First-principles data

DFT (r2SCAN) run on (010)-oriented indium molybdate surface (C2/c) finished: surface formation energy = 0.16 J/m²
DFT (r2SCAN) run on (10-12)-oriented ZrTaN₂ surface (P6₃/mmc) finished: surface formation energy = 1.77 J/m²
r²SCAN+rVV10 run on (021)-oriented arsenic tritelluride surface (P2₁/c) finished: surface formation energy = 0.33 J/m²
DFT (r2SCAN) run on (10-11)-oriented HfIrAs surface (P-62m) finished: surface formation energy = 1.06 J/m²
DFT (r2SCAN) run on (10-13)-oriented NaLiTlMgSbSe₄ surface (P6₃mc) finished: surface formation energy = 0.38 J/m²
r²SCAN+rVV10 run on (001)-oriented copper iodide surface (Pnma) finished: surface formation energy = 0.20 J/m²
r²SCAN+rVV10 run on (012)-oriented CuGaTeS surface (I2₁2₁2₁) finished: surface formation energy = 0.52 J/m²
DFT (r2SCAN) run on (100)-oriented La₂Zn₂O₅ surface (Pnma) finished: surface formation energy = 0.82 J/m²
DFT (r2SCAN) run on (107)-oriented MoSi2-type Zr₂Pd surface finished: surface formation energy = 1.78 J/m²
DFT (r2SCAN) run on Cu2ZnSiSe2S2 (C2), (210) surface finished: surface formation energy = 0.52 J/m²
DFT (r2SCAN) run on (110)-oriented indium antimonate surface (I4₁md) finished: surface formation energy = 1.19 J/m²
DFT (r2SCAN) run on (11-23)-oriented Al₂F₇ surface (R3m) (remark: may be polar) finished: surface formation energy = 0.88 J/m²
DFT (r2SCAN) run on (114)-oriented SrSnTe₂ surface (P4/mmm) finished: surface formation energy = 0.34 J/m²
DFT (r2SCAN) run on TiSi11N16 (Pm), (20-3) surface (remark: may be polar) finished: surface formation energy = 2.33 J/m²
r²SCAN+rVV10 run on (20-1)-oriented SiB₄CP₄ surface (Cm) (remark: may be polar) finished: surface formation energy = 2.65 J/m²
DFT (r2SCAN) run on (11-20)-oriented BeGaAsTe surface (R3m) finished: surface formation energy = 0.60 J/m²
DFT (r2SCAN) run on TiSb2 (I4/mcm), (312) surface finished: surface formation energy = 0.91 J/m²
DFT (r2SCAN) run on (101)-oriented Sc₃Zr₄Ir₄Cu₃Sn₃Sb₄ surface (C2) (remark: may be polar) finished: surface formation energy = 1.73 J/m²
DFT (r2SCAN) run on (120)-oriented KAl₃O₅ surface (P2₁2₁2₁) finished: surface formation energy = 1.17 J/m²
DFT (r2SCAN) run on (100)-oriented KNbTeO₆ surface (P4₁) (remark: perhaps lowered by a distortion) finished: surface formation energy = 1.02 J/m²
DFT (r2SCAN) run on IrPt3Pb4 (P21/m), (001) surface finished: surface formation energy = 0.73 J/m²
DFT (r2SCAN) run on (102)-oriented Ca₂₄Sn₃XeO₃₂ surface (P4/mmm) finished: surface formation energy = 1.08 J/m²
DFT (r2SCAN) run on (10-11)-oriented CuTiSe₂ surface (R3m) finished: surface formation energy = 0.48 J/m²
DFT (r2SCAN) run on (100)-oriented K₂CeHgF₈ surface (P4/n) finished: surface formation energy = 0.35 J/m²